DFT results

At the r²SCAN+rVV10 level, MgAl2TeSe3 (P1) shows a bulk over shear modulus of 1.90, a longitudinal sound speed of 4.07 km/s, a transverse sound speed of 2.26 km/s, a mean sound speed of 2.52 km/s, a Debye temperature of 250 K and a minimum lattice thermal conductivity of 0.53 W/(m K). At the HSE06 level, monoclinic Ba₆As₂NBr₃ (C2/m) shows a computed least direct gap of 1.83 eV and a computed band gap with spin-orbit coupling of 1.77 eV. According to r2SCAN, PtZn2Ga (P63/mmc) has an interband ε2 (3 eV) of 18 and an interband ε2 (5 eV) of 6.0. According to r²SCAN with spin–orbit coupling, orthorhombic SrNb₂O₆ (Pbam) has a valence spin splitting of 0.00 meV, a valence spin splitting coefficient α of 0.00 eV Å, a conduction spin splitting of 0.00 meV and a conduction spin splitting coefficient α of 0.00 eV Å. According to r2SCAN, La2Mg3Co2 (C2/m) has a mean Bader basin volume (La) of 25.7 Å³, a mean Bader basin volume (Mg) of 16.9 Å³ and a mean Bader basin volume (Co) of 31.2 Å³. At the r²SCAN+rVV10 level, Cs2S5 (P212121) shows a nearest neighbours (S–S) of 2.04 Å and a nearest neighbours (Cs–S) of 3.42 Å. According to r²SCAN+rVV10, monoclinic Ba₂LaInTe₄ (P2/m) has a shear modulus of 18.4 GPa, a Young's modulus of 46.7 GPa, a Poisson ratio of 0.27, a density of 5.48 g/cm³, a hydrostatic bulk modulus of 33.8 GPa and a universal anisotropy index of 2.3. At the r2SCAN level, tetragonal Fe₂Pd₉Cu (P4/mmm) shows a states at the Fermi level per eV per atom of its element (Fe 3d) of 0.55, a states at the Fermi level per eV per atom of its element (Pd 4d) of 0.73 and a states at the Fermi level per eV per atom of its element (Cu 3d) of 0.26.